* O vacancy with 2 H added, near the interface between amorphous SiO2 and the amorphous InGaZnO4 beneath it (model 2), within non-crystalline SiO2, 1.8 Å from interface no. 2: HSE06 (remark: one site in one model; shallow levels aren't counted; the passivant doesn't stay bonded at the defect; its depth differs with its charge) thermodynamically stable charge state with E_F at the valence band maximum of amorphous InGaZnO4 4 e, stable charge state at the CBM of amorphous InGaZnO4 2 e
* one added water molecule (whole or as two hydroxyls) in amorphous In-Zn oxide (In:Zn = 1:3), at a site beside a void where it rests at charge 0 as two hydroxyls, with O bonded to Zn at 2.00 Å, Zn at 2.02 Å, Zn at 2.04 Å, and O bonded to In at 2.16 Å, Zn at 2.21 Å, Zn at 2.26 Å, Fermi level at the conduction band minimum, against water vapour: HISS (remark: a learned potential made the glass; not checked against measurements, and a related check on crystals missed; without dispersion; one site in one model) E_f (q = 0) -0.98 eV